At the DFT-r2SCAN level, an In-for-Pb substitution (In_Pb) (site 2 of 2) in Pb₃SnS₄ (Cmmm) (1 in 12) shows a calculated gap between filled and empty levels of 0.000 eV. According to r2SCAN+D3(BJ), In substituting for W in WMo3Se7Te (P3m1) (1 in 4) has a calculated gap between filled and empty levels of 0.000 eV. According to DFT-r2SCAN, a neutral Li interstitial in Li2MgCdBi2 (P-4m2) (24-atom cell) has a calculated gap between filled and empty levels of 0.000 eV. At the DFT-HSE06 level, P substituting for Se in a sheet of Sn2Te2Se (1 in 7) shows a calculated gap between filled and empty levels of 0.000 eV. According to DFT-r2SCAN, a neutral Ga-on-Al antisite (site 1 of 2) in Ga6Al2AsSb7 (P3m1) (48-atom cell) has a calculated gap between filled and empty levels of 0.000 eV. According to DFT-r2SCAN, Sb substituting for Si in HfSiC2 (P-4m2) (1 in 8) has a calculated gap between filled and empty levels of 0.000 eV. According to DFT-HSE06, a Cr-for-Fe substitution (Cr_Fe) (site 2 of 2) in beta-iron disilicide (1 in 8) has a calculated gap between filled and empty levels of 0.953 eV. At the HSEsol level, MgCrF₆ (R3̄) shows a calculated gap between filled and empty levels of 2.990 eV and a largest spin moment on one atom of 1.715 μB. According to DFT-HSE06, a neutral vacant Cd site (Va_Cd) in PbCdSn₂Te₄ (P2/m) (32-atom cell) has a calculated gap between filled and empty levels of 0.000 eV. According to DFT-HSE06, a Pd-for-Bi substitution (Pd_Bi) (site 2 of 2) in SrBi₂O₄ (C2/m) (12.5% Pd) has a calculated gap between filled and empty levels of 1.732 eV, a net spin moment of the cell of 1 μB and a largest spin moment on one atom of 0.396 μB. At the DFT-HSE06 level, an As-for-P substitution (As_P) in ScPSe (P4/nmm) (25% As) shows a calculated gap between filled and empty levels of 0.074 eV. According to DFT-PBEsol, a neutral Ga-on-P antisite defect (Ga_P) (site 2 of 4) in Ga₃AlN₂P₂ (P1) (32-atom cell) (remark: doubtful: it relaxed to a cell whose proportions differ from the given one's by over 8%) has a calculated gap between filled and empty levels of 0.000 eV. At the DFT-HSE06 level, the neutral Ba self-interstitial (Baᵢ) in SrSi2-type barium disilicide (24-atom cell) shows a calculated gap between filled and empty levels of 0.000 eV. At the DFT-PBEsol level, a Si-for-N substitution (Si_N) (site 2 of 4) in In₃GaN₄ (P3m1) (1 in 16) shows a calculated gap between filled and empty levels of 0.000 eV. According to BLYP, TiRuZn (I4mm) has a calculated gap between filled and empty levels of 0.038 eV. At the HISS level, a Nd-for-La substitution (Nd_La) in rhombohedral perovskite lanthanum gallate (1 in 6) shows a calculated gap between filled and empty levels of 6.486 eV, a net spin moment of the cell of 3 μB and a largest spin moment on one atom of 2.904 μB. According to B1WC, a Sn-for-Sb substitution (Sn_Sb) (site 2 of 2) in B₅P₂AsSb₂ (R3m) (1 in 6) has a calculated gap between filled and empty levels of 0.000 eV. At the LDA+U level, a Cr-for-Sb substitution (Cr_Sb) in tellurantimony (antimony(III) telluride) (1 in 14) shows a calculated gap between filled and empty levels of 0.061 eV. At the DFT-PBEsol level, a P-for-Se substitution (P_Se) (site 1 of 2) in Pb₇S₃Se₂Te₂ (P1) (1 in 4) shows a calculated gap between filled and empty levels of 0.000 eV. According to vdW-DF2, a Si-for-Zn substitution (Si_Zn) in chalcopyrite-type zinc tin antimonide (1 in 8) has a calculated gap between filled and empty levels of 0.000 eV. According to DD-r2SCANH, a neutral vacant Bi site (Va_Bi) in PbBiVO₅ (P1̄) (32-atom cell) has a calculated gap between filled and empty levels of 1.744 eV, a net spin moment of the cell of 1 μB and a largest spin moment on one atom of 0.265 μB. At the DFT-HSE06 level, a Co-for-Ti substitution (Co_Ti) in karrooite (magnesium dititanate) (1 in 12) shows a calculated gap between filled and empty levels of 2.410 eV, a net spin moment of the cell of 5 μB and a largest spin moment on one atom of 3.286 μB. According to DFT-r2SCAN, a neutral Cu interstitial in CuSnAsS4 (Imma) (28-atom cell) has a calculated gap between filled and empty levels of 0.000 eV. According to DFT-HSE06, a N-for-O substitution (N_O) (next to 3 Ga and 1 Ni) in inverse spinel nickel gallate (Imma) (1 in 16) (remark: not the ground state) has a calculated gap between filled and empty levels of 1.792 eV, a net spin moment of the cell of 7 μB and a largest spin moment on one atom of 1.698 μB. According to r2SCAN+SOC, a Nb-for-Zr substitution (Nb_Zr) (next to 6 S) in a sheet of Hf₃Zr₂S₈Te₂ (1 in 4) has a calculated gap between filled and empty levels of 0.000 eV. According to r2SCAN+D3(BJ), a neutral vacant Hf site (Va_Hf) (site 1 of 4) in Hf₄SSe₃Te₄ (Pm) (24-atom cell) has a calculated gap between filled and empty levels of 0.049 eV. According to B3LYP, a neutral Ga-on-Ru antisite defect (Ga_Ru) in RuGaF₆ (R3̄) (32-atom cell) has a calculated gap between filled and empty levels of 2.869 eV, a net spin moment of the cell of 3 μB and a largest spin moment on one atom of 0.737 μB. At the DFT-r2SCAN level, the neutral Sb self-interstitial (Sbᵢ) in GaAl₃Sb₄ (Amm2) (32-atom cell) shows a calculated gap between filled and empty levels of 0.000 eV. At the r2SCAN+D3(BJ) level, a neutral vacant Mo site (Va_Mo) (next to 1 S, 2 Se and 3 Te) in a sheet of Mo₂SSeTe₂ (36-atom cell) shows a calculated gap between filled and empty levels of 0.217 eV. At the DD-RSH-CAM level, a neutral vacant O site (Va_O) (4-fold site) in BiFeAl₂O₆ (R3) (40-atom cell) (remark: not the ground state) shows a calculated gap between filled and empty levels of 1.963 eV, a net spin moment of the cell of 18 μB and a largest spin moment on one atom of 4.382 μB. According to HSE12, Tl2InTiCl6 (R-3) has a calculated gap between filled and empty levels of 3.307 eV and a largest spin moment on one atom of 0.885 μB. According to DFT-HSE06, a Cr-for-Nb substitution (Cr_Nb) in Nb₃Al₂C (P4₁32) (1 in 24) (remark: doubtful: the moment doesn't fit the electron count, so bands are partly filled on this k-mesh) has a calculated gap between filled and empty levels of 0.000 eV, a net spin moment of the cell of 2.001 μB and a largest spin moment on one atom of 3.011 μB.